First-principles data

r²SCAN run on AsAuSn2 in R-3m, no. 166 finished: Vzz(Sn) = -2.13 ×10²¹ V/m², electric field gradient asymmetry η at the tin nucleus = 0.00, Vzz(As) = 0.81 ×10²¹ V/m², electric field gradient asymmetry η at the arsenic nucleus = 0.00, unsigned quadrupole coupling constant (QCC) of As = 6.12 MHz, highest NQR transition frequency for As = 3.06 MHz
r²SCAN run on As2GeNi7Sn2 in I4/mmm, no. 139 finished: Vzz(Sn) = 6.76 ×10²¹ V/m², electric field gradient asymmetry η at the tin nucleus = 0.00, Vzz(Ge) = 0.03 ×10²¹ V/m², Vzz(As) = -10.8 ×10²¹ V/m², electric field gradient asymmetry η at the arsenic nucleus = 0.00, unsigned quadrupole coupling constant (QCC) of As = 81.6 MHz
r²SCAN run on AlH5Sr in Pbcm, no. 57 finished: Vzz(Sr) = 0.51 ×10²¹ V/m², electric field gradient asymmetry η at the strontium nucleus = 0.27, unsigned quadrupole coupling constant (QCC) of Sr = 3.73 MHz, highest NQR transition frequency for Sr = 0.618 MHz, Vzz(Al) = -2.62 ×10²¹ V/m², electric field gradient asymmetry η at the aluminum nucleus = 0.16
r²SCAN+rVV10 run on Bi3InK6 in P-1, no. 2 finished: Vzz(In) = 24.7 ×10²¹ V/m², electric field gradient asymmetry η at the indium nucleus = 0.12, unsigned quadrupole coupling constant (QCC) of In = 460 MHz, highest NQR transition frequency for In = 76.6 MHz
r²SCAN+rVV10 run on GaSnSr2Te5 in Cmc21, no. 36 finished: Vzz(Ga) = -2.55 ×10²¹ V/m², electric field gradient asymmetry η at the gallium nucleus = 0.82, unsigned quadrupole coupling constant (QCC) of Ga = 10.6 MHz, highest NQR transition frequency for Ga = 5.84 MHz, Vzz(Sn) = -3.57 ×10²¹ V/m², electric field gradient asymmetry η at the tin nucleus = 0.57
r²SCAN run on Li2CaMg10 in Fmmm finished: Vzz(Li) = -0.02 ×10²¹ V/m²
r²SCAN run on Y7SiSe5 in Cmcm finished: Vzz(Si) = 2.81 ×10²¹ V/m², electric field gradient asymmetry η at the silicon nucleus = 0.95
r²SCAN run on Mg14NbGa in Amm2 finished: Vzz(Nb) = 1.42 ×10²¹ V/m², electric field gradient asymmetry η at the niobium nucleus = 0.28, unsigned quadrupole coupling constant (QCC) of Nb = 11.0 MHz, highest NQR transition frequency for Nb = 1.82 MHz, Vzz(Ga) = -7.49 ×10²¹ V/m², electric field gradient asymmetry η at the gallium nucleus = 0.06
r²SCAN run on BGe2LaRu2 in P4/mmm, no. 123 finished: Vzz(B) = 1.67 ×10²¹ V/m², electric field gradient asymmetry η at the boron nucleus = 0.00, unsigned quadrupole coupling constant (QCC) of B = 1.64 MHz, highest NQR transition frequency for B = 0.818 MHz
r²SCAN+rVV10 run on BaFIO3 in P21/c, no. 14 finished: Vzz(Ba) = -5.36 ×10²¹ V/m², electric field gradient asymmetry η at the barium nucleus = 0.64, unsigned quadrupole coupling constant (QCC) of Ba = 30.6 MHz, highest NQR transition frequency for Ba = 16.3 MHz, Vzz(I) = -55.9 ×10²¹ V/m², electric field gradient asymmetry η at the iodine nucleus = 0.06
r²SCAN run on CuAu6Zn3 in P21/m finished: Vzz(Cu) = 1.18 ×10²¹ V/m², electric field gradient asymmetry η at the copper nucleus = 0.70, unsigned quadrupole coupling constant (QCC) of Cu = 6.27 MHz, highest NQR transition frequency for Cu = 3.39 MHz
r²SCAN run on Ti4Zr3 in P63/m, no. 176 finished: Vzz(Zr) = 7.63 ×10²¹ V/m², electric field gradient asymmetry η at the zirconium nucleus = 0.12, unsigned quadrupole coupling constant (QCC) of Zr = 32.5 MHz, highest NQR transition frequency for Zr = 9.71 MHz
r²SCAN+rVV10 run on As2RaTh in R-3m, no. 166 finished: Vzz(As) = 1.38 ×10²¹ V/m², electric field gradient asymmetry η at the arsenic nucleus = 0.00, unsigned quadrupole coupling constant (QCC) of As = 10.4 MHz, highest NQR transition frequency for As = 5.19 MHz
r²SCAN run on Bi3Mg2Ni3Ta in Cc, no. 9 finished: Vzz(Ta) = -3.05 ×10²¹ V/m², electric field gradient asymmetry η at the tantalum nucleus = 0.60, unsigned quadrupole coupling constant (QCC) of Ta = 234 MHz, highest NQR transition frequency for Ta = 48.3 MHz
r²SCAN run on CuFeMn2N in P4/mmm, no. 123 finished: Vzz(Mn) = -5.32 ×10²¹ V/m², electric field gradient asymmetry η at the manganese nucleus = 0.41, unsigned quadrupole coupling constant (QCC) of Mn = 42.5 MHz, highest NQR transition frequency for Mn = 12.4 MHz, Vzz(Fe) = -3.52 ×10²¹ V/m², electric field gradient asymmetry η at the iron nucleus = 0.00
r²SCAN+rVV10 run on Ag2Al2STe3 in C2, no. 5 finished: Vzz(Ag) = 3.95 ×10²¹ V/m², electric field gradient asymmetry η at the silver nucleus = 0.57, Vzz(Al) = -0.43 ×10²¹ V/m², electric field gradient asymmetry η at the aluminum nucleus = 0.25, unsigned quadrupole coupling constant (QCC) of Al = 1.51 MHz, highest NQR transition frequency for Al = 0.447 MHz
r²SCAN+rVV10 run on PtSnTe4 in P2/m, no. 10 finished: Vzz(Sn) = -5.98 ×10²¹ V/m², electric field gradient asymmetry η at the tin nucleus = 0.64
r²SCAN run on Mg2Ni in I4/mmm, no. 139 finished: Vzz(Mg) = 0.59 ×10²¹ V/m², electric field gradient asymmetry η at the magnesium nucleus = 0.00, unsigned quadrupole coupling constant (QCC) of Mg = 2.82 MHz, highest NQR transition frequency for Mg = 0.846 MHz, Vzz(Ni) = -1.34 ×10²¹ V/m², electric field gradient asymmetry η at the nickel nucleus = 0.00
r²SCAN run on MgNSc3 in P21/m, no. 11 finished: Vzz(Mg) = -0.86 ×10²¹ V/m², electric field gradient asymmetry η at the magnesium nucleus = 0.48, unsigned quadrupole coupling constant (QCC) of Mg = 4.15 MHz, highest NQR transition frequency for Mg = 1.19 MHz, Vzz(N) = 0.35 ×10²¹ V/m², electric field gradient asymmetry η at the nitrogen nucleus = 0.00
r²SCAN run on CoRh2InB in P4/mmm finished: Vzz(In) = -3.53 ×10²¹ V/m², electric field gradient asymmetry η at the indium nucleus = 0.07, unsigned quadrupole coupling constant (QCC) of In = 65.8 MHz, highest NQR transition frequency for In = 11.0 MHz, Vzz(B) = 0.11 ×10²¹ V/m², electric field gradient asymmetry η at the boron nucleus = 0.77
r²SCAN run on Cu2ZrSi in Cmcm finished: Vzz(Cu) = -1.25 ×10²¹ V/m², electric field gradient asymmetry η at the copper nucleus = 0.92, unsigned quadrupole coupling constant (QCC) of Cu = 6.65 MHz, highest NQR transition frequency for Cu = 3.76 MHz, Vzz(Zr) = -3.35 ×10²¹ V/m², electric field gradient asymmetry η at the zirconium nucleus = 0.86
r²SCAN run on CdScF5 in C2/c finished: Vzz(Cd) = -9.98 ×10²¹ V/m², electric field gradient asymmetry η at the cadmium nucleus = 0.27, Vzz(Sc) = 3.55 ×10²¹ V/m², electric field gradient asymmetry η at the scandium nucleus = 0.49, unsigned quadrupole coupling constant (QCC) of Sc = 18.9 MHz, highest NQR transition frequency for Sc = 3.95 MHz
r²SCAN run on AgBiMg2 in P4/mmm, no. 123 finished: Vzz(Bi) = -39.8 ×10²¹ V/m², electric field gradient asymmetry η at the bismuth nucleus = 0.00, unsigned quadrupole coupling constant (QCC) of Bi = 406 MHz, highest NQR transition frequency for Bi = 67.6 MHz
r²SCAN run on Ba4CaO15Zr5 in P4/mmm, no. 123 finished: Vzz(Ca) = -0.142 ×10²¹ V/m², electric field gradient asymmetry η at the calcium nucleus = 0.00, unsigned quadrupole coupling constant (QCC) of Ca = 0.140 MHz, highest NQR transition frequency for Ca = 0.030 MHz
r²SCAN run on PdSbTi in P-62m, no. 189 finished: Vzz(Ti) = 1.33 ×10²¹ V/m², electric field gradient asymmetry η at the titanium nucleus = 0.17, unsigned quadrupole coupling constant (QCC) of Ti = 7.96 MHz, highest NQR transition frequency for Ti = 1.70 MHz, Vzz(Pd) = -0.73 ×10²¹ V/m², electric field gradient asymmetry η at the palladium nucleus = 0.97
r²SCAN run on Sc6PSe3S2 in C2/m finished: Vzz(P) = -0.12 ×10²¹ V/m², electric field gradient asymmetry η at the phosphorus nucleus = 0.60, Vzz(S) = -0.41 ×10²¹ V/m², electric field gradient asymmetry η at the sulfur nucleus = 0.07, unsigned quadrupole coupling constant (QCC) of S = 0.692 MHz, highest NQR transition frequency for S = 0.346 MHz
r²SCAN run on Ca2F18Zn7 in P-1, no. 2 finished: Vzz(Ca) = 1.97 ×10²¹ V/m², electric field gradient asymmetry η at the calcium nucleus = 0.39, unsigned quadrupole coupling constant (QCC) of Ca = 1.95 MHz, highest NQR transition frequency for Ca = 0.411 MHz
r²SCAN+rVV10 run on C34H32N2O4 in P-1, no. 2 finished: Vzz(N) = 2.68 ×10²¹ V/m², electric field gradient asymmetry η at the nitrogen nucleus = 0.29, unsigned quadrupole coupling constant (QCC) of N = 1.33 MHz, highest NQR transition frequency for N = 1.09 MHz
r²SCAN run on AgF5K in C2/m, no. 12 finished: Vzz(K) = 1.34 ×10²¹ V/m², electric field gradient asymmetry η at the potassium nucleus = 0.93, unsigned quadrupole coupling constant (QCC) of K = 1.95 MHz, highest NQR transition frequency for K = 1.11 MHz, Vzz(Ag) = -6.37 ×10²¹ V/m², electric field gradient asymmetry η at the silver nucleus = 0.17
r²SCAN+rVV10 run on monoammine yttrium borohydride in Cmc21, no. 36 finished: Vzz(N) = -6.15 ×10²¹ V/m², electric field gradient asymmetry η at the nitrogen nucleus = 0.11, unsigned quadrupole coupling constant (QCC) of N = 3.04 MHz, highest NQR transition frequency for N = 2.36 MHz, Vzz(Y) = -4.70 ×10²¹ V/m², electric field gradient asymmetry η at the yttrium nucleus = 0.64
r²SCAN+U run on Mn3Fe2Ge3O12 in Ia-3d finished: Vzz(Ge) = -4.72 ×10²¹ V/m², electric field gradient asymmetry η at the germanium nucleus = 0.00, unsigned quadrupole coupling constant (QCC) of Ge = 22.4 MHz, highest NQR transition frequency for Ge = 3.73 MHz, Vzz(O) = 8.36 ×10²¹ V/m², electric field gradient asymmetry η at the oxygen nucleus = 0.22
r²SCAN+rVV10 run on As2Ba2Mg2O in P63/mmc, no. 194 finished: Vzz(Mg) = -1.07 ×10²¹ V/m², electric field gradient asymmetry η at the magnesium nucleus = 0.00, unsigned quadrupole coupling constant (QCC) of Mg = 5.17 MHz, highest NQR transition frequency for Mg = 1.55 MHz, Vzz(As) = -5.77 ×10²¹ V/m², electric field gradient asymmetry η at the arsenic nucleus = 0.00